According to r²SCAN+D3(BJ), Ba2CaUO6 (space group P2_1/c, No. 14) has a mean atomic volume of 16.2 Å^3/atom.
At the optB88-vdW level, the point defect Sb_Au in A15 V3Au (space group Pm-3n, No. 223) (12.5% Sb) shows a density of states within about 0.4 eV of the Fermi energy of 1.344 states/eV per atom.
At the PBEsol level, a (100) slab of ScGeSe (space group P4/nmm, No. 129) (5.5 Å film) (remark: doubtful) shows a density of states within about 0.2 eV of the Fermi energy of 0.415 states/eV per atom.
At the PBEsol level, C11b Cr2Al (space group I4/mmm, No. 139) shows a density of states within about 0.4 eV of the Fermi energy of 0.770 states/eV per atom.
According to PBEsol, PdNi2Sn4 (space group C2/m, No. 12) has a softest optical mode frequency at q = 0 (negative if unstable) of 90.36 1/cm.
At the r²SCAN+rVV10 level, the point defect Ta_Al in chalcopyrite CuAlTe2 (1 in 8) shows a net spin magnetization integrated over the cell of 2 μB and a largest local magnetic moment (spin contribution) of 1.292 μB.
According to PBEsol, LaBi2AlO6 (space group R3, No. 146) has a unit-cell edge length a of 5.833 angstrom and a c-axis lattice parameter of 14.44 angstrom.
According to PBEsol, Ba3BiO (space group R-3m, No. 166) has a density of states within about 0.4 eV of the Fermi energy of 0.521 states/eV per atom.
At the mBEEF level, the (100) surface of Rb2PBr5 (space group I4mm) (19.3 Å film) (remark: doubtful: it includes the strain energy of another functional's geometry) shows an E_surf of 0.12 J m⁻².
According to mBEEF, the (11-20) surface of ScAl2 (space group P6/mmm) (11.1 Å film) has a work function φ of 4.40 eV.
According to PBEsol, Mg substituting for In (site 2 of 2) in PdIn (space group P6/mmm) (1 in 18) (remark: doubtful) has a ΔE_sub of -0.11 eV.
At the PET-OMat-S (machine-learned potential) level, the point defect V_Na^{0} (site 2 of 3) in Na5NpO6 (space group C2/m, No. 12) (36-atom cell, from the pure elements) shows an energy of formation of 3.41 eV.
According to r2SCAN, the point defect Zn_Mg in SrMg4La (space group F-43m, No. 216) (1 in 16) has a unit-cell edge length a of 8.876 angstrom, an avg. dopant–NN distance (6 neighbors) of 3.072 angstrom and a change in average atomic volume of -2.094 %.
At the LDA level, a (10-10) slab of UCoSn (space group P-62m, No. 189) (12.0 Å film) (remark: doubtful: differences from other cells or methods may come from unequal k-meshes, smearings or other settings) shows a largest local magnetic moment (spin contribution) of 1.925 μB.
According to r2SCAN, La6GeTe5 (space group C2/m, No. 12) has a unit-cell edge length a of 7.925 angstrom, a unit cell dimension b of 13.72 angstrom, a c-axis lattice parameter of 7.926 angstrom, a density of 6.311 g/cm^3, a nearest-neighbor distance averaged over all atoms of 3.133 angstrom and an angle between the a and c axes of the conventional cell of 109.4 °.
At the PBEsol level, the point defect V_In^{0} in CuInCrS4 (space group Imma, No. 74) (28-atom cell, from the pure elements) shows an energy of formation of 2.97 eV.